First-principles data

Co7Ga (#225), neutral cobalt vacancy (next to 10 Co and 2 Ga), gallium-rich, 32 atoms/cell / PET-OMat-S (machine-learned potential) / E_form 1.3 eV
Ge3Se2Te (P21/m), (010) surface, 4.0 Å film / PBEsol / average nearest-neighbor distance ⟨dNN⟩ 2.565 angstrom / vertical distance between the film's topmost and bottommost nuclei 2.177 angstrom / closest atom–atom distance 2.519 angstrom
Pd3Cu7 (#2), substitutional silver on the palladium site (next to 12 Cu), 1-in-9 replacement / PBEsol / electronic density of states near the Fermi level (within about 0.4 eV) 0.355 states/eV per atom
BaH2At (Cm), Te substituting for At (22-fold site), 1 in 8 / PBEsol / theoretical maximum bandgap in the neighbourhood of the Fermi energy 2.207 eV / theoretical HOMO-LUMO gap 0.000 eV
ordered Ga0.8Al0.2P0.2Sb0.8 (#160), substitutional zinc on the gallium site (site 3 of 4), 1-in-12 replacement / r2SCAN+SOC / electronic density of states near the Fermi level (within about 0.4 eV) 0.129 states/eV per atom
CrFeCo2 (#123), neutral iron vacancy, 32-atom simulation cell / r2SCAN (remark: doubtful: the run may have ended in a false, metastable or unconverged electronic or spin state) / electronic density of states near the Fermi level (within about 0.4 eV) 1.063 states/eV per atom / spin polarization around the Fermi energy -14.58 % / cell spin magnetic moment 39.44 μ_B
BaPt3Cu2 (#191), substitutional lanthanum on the barium site, 1-in-6 replacement / r2SCAN / energy of substitution -1.2 eV
MnAlSi (P4/nmm), Pb substituting for Al, 1 in 8 / HSE06 (remark: doubtful) / energy of substitution 1.7 eV
BaCaGa6SiGe (Amm2) / PBEsol / cell volume per atom 21 Å^3/atom
Sc2Au6In(010) surface (#12), d_slab = 15.0 Å / PBEsol / workfunction 4.6 eV
Sc4As3Se (#65), neutral arsenic vacancy (site 2 of 2), 32-atom simulation cell / r2SCAN / electronic density of states near the Fermi level (within about 0.4 eV) 0.324 states/eV per atom
YPt3As(100) surface (#107), d_slab = 6.0 Å / PBEsol / electronic density of states near the Fermi level (within about 0.2 eV) 0.513 states/eV per atom